VASP (PBE) gives homoepitaxial growth of Pd on Pd(100) at 325 K with a flux of 0.001 ML s⁻¹ an on-terrace diffusion activation energy E$_a$ of 0.737 eV, a barrier for diffusion down a step of 0.901 eV, a log10 of the island density in cm⁻² of 12.75, a fraction of the seed layer still exposed at 1 ML of 31.0 % and a proportion of atoms substituted into the seed layer by exchange of 0.0 %.
VASP (PBEsol with hybrid band edges) gives WS2 with 40% MoS2, doped with 10^20.55 cm⁻³ Nb, grown at 1100 °C with anion share 0.85 and 10^−2 bar of hydrogen, annealed at 500 °C (remark: hydrogen from H2 or its compound with the anion, whichever gives it the lower chemical potential; in holes, at the solubility limit) a log10 of the doping limit in cm⁻³ of 20.53.